{"formula": "ZrHfO4", "sg": "Pc", "case": "complex of substitutional Al on the Zr site and a vacant O site, polar orthorhombic phase, Hf and Zr in alternate (001) planes, charge +2, spin 1/2, on the O site with 2 Hf and 2 Zr at a mean 2.19 Å, about C1 symmetry, nucleus: Zr with 7 O at 2.04 to 2.51 Å, 2.51 Å from the atom with the most spin", "xc": "hybrid DFT (HSE06)", "remark": "the isotropic part is numerically unsure by about 3 MHz; the isotropic part lacks core polarization", "isotropic component of the ⁹¹Zr hyperfine tensor [MHz]": 4.72}